Pb2ZnWO6 [R3] was studied in DD-r²SCANH with spin-orbit coupling, where its excess of the smallest direct bandgap over the fundamental bandgap at the DD-r2SCANH level equals 0.32 eV.
Li3Cr2O5 [P1] was studied in r²SCAN+U, where its volume equals 9 Å^3/atom.
Within r2SCAN meta-GGA, Na₃LaMg₆As₆ [R3̄, No. 148] is found to have a calculated minimum vertical gap between the valence and conduction bands of 2.05 eV.
Na₂Pd₄GeSb [Pmn2₁, No. 31] was studied in r2SCAN meta-GGA, where its ρ_calc equals 7.30 g/cm^3, its energy relative to competing phases equals 82 meV per atom, its E_coh equals 3.55 eV atom⁻¹ and its density of states at the Fermi level equals 0.32 per eV per atom.